Calculated properties

Crystal  Space group  Case  Functional  Remark  Result
orthorhombic ordered Hg₀.₅Zn₀.₅Se  #31  neutral Se self-interstitial, 32-atom cell, from the pure elements  PET-OMat-S (machine-learned potential)  -  formation energy E_f 1.5 eV
TiNbV  P4/nmm  neutral Nb vacancy, 24-atom cell  PBEsol  -  density of electronic states g(E) within roughly 0.4 eV on either side of the Fermi level 1.454 states/eV per atom
rhombohedral Sn₂Ag₃Ni₃(112̄0) surface  #166  6.5 Å film  HSE06  -  calculated E_g 0.0 eV
orthorhombic Cu₅Ni₅Sc₂  #47  neutral Ni vacancy defect (next to 5 Cu and 3 Ni), 24-atom cell  HSE06  -  density of electronic states g(E) within roughly 0.4 eV on either side of the Fermi level 0.411 states/eV per atom
Ge2C  I41/amd  -  PBEsol  -  V/N 15 Å³/atom
tetragonal Ga₄Zn₃PtSr₂  #115  neutral Sr vacancy defect, 30-atom cell, from the pure elements  rVV10  doubtful: it includes the strain energy of another functional's geometry  formation energy E_f 2.8 eV
monoclinic Cd₂PbSeTe₂  #8  -  MGGAC  -  calculated minimum direct band gap 2.299 eV
monoclinic AlPt₅(100) surface  #12  11.5 Å film  r2SCAN  -  surface formation energy 1.7 J m-2
monoclinic SnGa₂CdO₆  #15  In on the Sn site, 1 in 4  r2SCAN+D3(BJ)-ATM  doubtful: it includes the strain energy of another functional's geometry  energy of substitution 2.2 eV
W3ReSe8  Pmm2  Mo substituting for W (site 3 of 3), 1 in 6  PET-MAD-S 1.6 (machine-learned potential)  doubtful: it includes the strain energy of another functional's geometry  energy of substitution -0.4 eV
spinel ZnGa2O4  Fd-3m  Se substituting for O, 1 in 16  HSE06  -  calculated largest energy gap near the Fermi level 2.475 eV; calculated energy gap between occupied and unoccupied states 2.475 eV
monoclinic Nb₆AlMg₂C₃  #8  -  HSE03  -  calculated E_g 0.0 eV